formula  space group  case  functional  result
Pt5SnSb  P4/mmm  at 6 GPa  OFR2  N(E) within ~0.2 eV of E_F 0.409 states/eV per atom
rhombohedral GeNb₂Se₂  R-3m, no. 166  -  DFT (r2SCAN)  N(E) within ~0.2 eV of E_F 0.492 states/eV per atom
trigonal Co₂Sb₂Zr  P-3m1, no. 164  -  DFT (r2SCAN)  N(E) within ~0.2 eV of E_F 0.696 states/eV per atom
cubic ordered V₃Ge₀.₅Sn₀.₅  Pm-3, no. 200  pressure: 6 GPa  DFT-PBEsol  N(E) within ~0.2 eV of E_F 1.503 states/eV per atom
Ba2NiAg3Si2  P3m1  -  r2SCAN+rVV10  N(E) within ~0.2 eV of E_F 0.418 states/eV per atom
tetragonal Al₅CuRu₄  P4/mmm, no. 123  -1.5% axial strain in the [100] direction  DFT (r2SCAN)  N(E) within ~0.2 eV of E_F 0.569 states/eV per atom; strain energy 2.088 meV/atom; uniaxial tensile stress (negative in compression) -3.464 GPa
rhombohedral C₂Mo₃N₂Ta  R-3m, no. 166  using the Zr₃TaC₂N₂ cell parameters  DFT-PBEsol  N(E) within ~0.2 eV of E_F 0.755 states/eV per atom
NiAs-type PtSn  P63/mmc  -  DFT-PBEsol  N(E) within ~0.2 eV of E_F 0.364 states/eV per atom; average electron speed at the Fermi level 9.809 10⁵ m/s; G_H 47.53 GPa; E_VRH 128.8 GPa; elastic constant C11 186.9 GPa; elastic constant C12 137.4 GPa